| Formula | System | Method | Remark | Result |
|---|---|---|---|---|
| MgO(100) (clean surface) | F atom (bonded to C, and to Mg of the surface) of intact adsorbed hexafluoroacetylacetone (enol), coverage 0.71 per nm² | PBEsol ΔSCF on r²SCAN+rVV10 geometries | not checked against measurements; at best metastable, as a reacted form is lower; a bond of the surface opens | core-level shift (CLS) of F 1s with respect to F bound to C and 1.32 Å from its heavy neighbour in the free hexafluoroacetylacetone molecule -1.58 eV |
| am-HfO₂ with a surface OH concentration of 6.7 per nm² | F atom (bonded to Ti; accepting an H bond from O; one of 3 alike) of intact adsorbed TiF4, coverage 0.84 per nm² | PBEsol ΔSCF on r²SCAN+rVV10 geometries | not checked against measurements; one small patch, and a learned potential made the glass; partly dissociated, with a bond stretched by over 18%; a bond of the surface opens | F 1s XPS chemical shift referenced to the F atom bonded to Ti in the free TiF₄ molecule -3.38 eV |
| amorphous Al₂O₃ surface with F at an areal density of 7.2 atoms/nm² | F atom (bonded to C; F-C 1.30 Å; one of 4 alike) of intact adsorbed hexafluorobutadiene, coverage 0.90 per nm² | r²SCAN ΔSCF on r²SCAN+rVV10 geometries | not checked against measurements; one small patch, and a learned potential made the glass; the surface is metastable, as it has a lower form | ΔE_B(F 1s) relative to gas-phase C₄F₆, F bonded to C at 1.31 Å 0.07 eV; initial-state part of the F 1s shift (relative to F bonded to C in gaseous C4F6, F-C 1.31 Å) 0.93 eV; final-state (screening) part of the F 1s shift (relative to F bonded to C in gaseous C4F6, F-C 1.31 Å) -0.86 eV |
| hydroxylated α-cristobalite SiO₂(101) (single silanols, 4.9 OH/nm²) | F atom (in a molecule with no bond to the surface; bonded to C; one of 6 alike) of intact adsorbed hexafluoroacetylacetone (enol), coverage 0.61 per nm² | r²SCAN ΔSCF on r²SCAN+rVV10 geometries | not checked against measurements | F 1s binding energy shift with respect to F bonded to C in Hhfac vapor, average of 6 like atoms 0.01 eV; initial-state part of the F 1s shift (relative to F bonded to C in gaseous Hhfac, a mean over 6 such atoms) 0.54 eV; final-state (screening) part of the F 1s shift (relative to F bonded to C in gaseous Hhfac, a mean over 6 such atoms) -0.53 eV |
| anatase TiO₂(001) hydroxylated to 4.7 terminal OH groups/nm² | F atom (bonded to Si, and to Ti of the surface; one of 2 alike) of intact adsorbed SiF4, coverage 0.78 per nm² | r²SCAN ΔSCF on r²SCAN+rVV10 geometries | not checked against measurements; the real surface's full reconstruction is left out | F 1s XPS chemical shift referenced to the F atom bonded to Si in the free SiF₄ molecule -2.89 eV; ΔBE_initial(F 1s) vs. F bonded to Si in SiF₄(g) -0.56 eV; final-state effect on the F 1s core-electron binding energy shift from F bonded to Si in gaseous SiF₄ -2.33 eV |
| C-type Sc₂O₃ | (Mg(Sc)–F(O)) defect complex, charge 0, on the Sc site with 6 O at 2.12 Å, atom: F with 3 Sc at 2.17 to 2.28 Å, 1 Mg at 2.20 Å and 5 O at 2.68 to 2.76 Å, part of the defect | HSE06 ΔSCF on r²SCAN geometries | such values missed their lab check, which had only other elements | F 1s binding energy minus that of fluorine substituting for oxygen in charge state +1 -0.51 eV |
| p(2×2)-O/Ir(111) (0.25 ML, fcc hollow) | F atom (bonded to Ir of the surface) of reacted hexafluorobutadiene (split into F (on Ir) and C4F5 (on Ir and O)), coverage 0.98 per nm² | PBEsol ΔSCF on r²SCAN+rVV10 geometries | not checked against measurements; other products may be lower | E_B(F 1s) plus adsorbate-free surface work function, minus E_B of F bonded to C in gaseous C₄F₆ (F–C 1.31 Å) -6.75 eV |
| Cl-terminated Si(100)-(2×1) (one Cl per dimer atom) | F atom (bonded to Si of the surface; 2.0 Å below the adsorbate-free surface's top heavy atom) of reacted SF4 (split into F2S (with no bond to the surface) and 2 × F (on Si)), coverage 0.85 per nm² | HSE06 ΔSCF on r²SCAN+rVV10 geometries | not checked against measurements; other products may be lower | ΔBE F 1s vs. gaseous SF₄ reference averaged over 4 F atoms bonded to S -2.87 eV |
| clean Ta(110) | F atom (bonded to C; one of 6 alike) of intact adsorbed hexafluoroacetylacetone (enol), coverage 0.81 per nm² | r²SCAN ΔSCF on r²SCAN+rVV10 geometries | not checked against measurements | core-level F 1s binding-energy shift (relative to F bonded to C in gaseous Hhfac, a mean over 6 such atoms, after adding the adsorbate-free surface's work function) -1.88 eV; initial-state part of the F 1s shift (relative to F bonded to C in gaseous Hhfac, a mean over 6 such atoms, after adding the adsorbate-free surface's work function) 0.03 eV; final-state (screening) part of the F 1s shift (relative to F bonded to C in gaseous Hhfac, a mean over 6 such atoms, after adding the adsorbate-free surface's work function) -1.91 eV |
| GaN(101̄0) (clean surface) | F atom (bonded to Mo; F-Mo 1.85 Å) of intact adsorbed MoF6, coverage 1.01 per nm² | HSE06 ΔSCF on r²SCAN+rVV10 geometries | not checked against measurements; less sure, as electrons probably drifted into a level that the hole pulls down | F 1s XPS chemical shift referenced to the F atom bonded to Mo in the free MoF₆ molecule -4.01 eV |
| clean β-Ga₂O₃(010) surface | F atom (in F4Mo; bonded to Mo; F-Mo 1.82 Å) of reacted MoF6 (split into F4Mo (on Ga and O) and 2 × F (on Ga)), coverage 0.73 per nm² | r²SCAN ΔSCF on r²SCAN+rVV10 geometries | not checked against measurements; the surface is metastable, as it has a lower form; other products may be lower; less sure, as electrons probably drifted into a level that the hole pulls down | F 1s XPS chemical shift referenced to the F atom bonded to Mo in the free MoF₆ molecule -1.66 eV; final-state effect on the F 1s core-electron binding energy shift from F bonded to Mo in gaseous MoF₆ -1.71 eV |
| bare cubic TaN(100), distorted | F atom (in CF2; bonded to C; one of 2 alike) of reacted CF3 (split into CF2 (on Ta) and F (on Ta)), coverage 0.65 per nm² | RPBE ΔSCF on r²SCAN+rVV10 geometries | not checked against measurements; the thin slab distorts; the surface is metastable, as it has a lower form; the slab is probably too thin, so it may be 0.4 eV off; other products may be lower | ΔBE(F 1s) vs. F bonded to H in HF(g) (adsorbate-free surface work function Φ added) -5.73 eV |